Calculations on a Be3ZnSTeSe2(010) slab (No. 8) (thickness t = 15.2 Å) with r2SCAN+D4 yield an ionization potential (IP) of 5.90 eV.